GaAlO3 (space group Cc) by DFT-r2SCAN -> highest piezoelectric coupling k² for thickness-longitudinal vibration 4.9 %, piezoelectric charge coefficient d33 along the direction of its maximum 9.4 pC/N, maximum longitudinal piezoelectric constant e33 0.55 C m⁻², maximum effective transverse piezoelectric coefficient e31,f 0.67 C m⁻², piezoelectric voltage coefficient g33 along the direction of its maximum 165.6 mV m/N, highest thin-film figure of merit for energy harvesting (e31,f²/ε) 7.5 GPa
barium zinc oxide (BaZn3O4) (space group No. 36) by DFT-r2SCAN -> highest piezoelectric coupling k² for thickness-longitudinal vibration 32.2 %, piezoelectric charge coefficient d33 along the direction of its maximum 44.3 pC/N, maximum longitudinal piezoelectric constant e33 2.37 C m⁻², maximum effective transverse piezoelectric coefficient e31,f 2.86 C m⁻², piezoelectric voltage coefficient g33 along the direction of its maximum 193.9 mV m/N, highest thin-film figure of merit for energy harvesting (e31,f²/ε) 48.2 GPa
BaTeO3 (space group No. 161) by DFT-r2SCAN -> highest piezoelectric coupling k² for thickness-longitudinal vibration 7.8 %, piezoelectric charge coefficient d33 along the direction of its maximum 27.5 pC/N, maximum longitudinal piezoelectric constant e33 0.85 C m⁻², maximum effective transverse piezoelectric coefficient e31,f 1.22 C m⁻², piezoelectric voltage coefficient g33 along the direction of its maximum 172.3 mV m/N, highest thin-film figure of merit for energy harvesting (e31,f²/ε) 11.7 GPa
titanium tin fluoride (TiSnF6) (space group No. 148) by a symmetry test for piezoelectricity -> highest piezoelectric coupling k² for thickness-longitudinal vibration 0.0 %, piezoelectric charge coefficient d33 along the direction of its maximum 0.0 pC/N, absolute c-axis piezoelectric strain coefficient d33 0.0 pC/N, maximum longitudinal piezoelectric constant e33 0.00 C m⁻², maximum effective transverse piezoelectric coefficient e31,f 0.00 C m⁻², piezoelectric voltage coefficient g33 along the direction of its maximum 0.0 mV m/N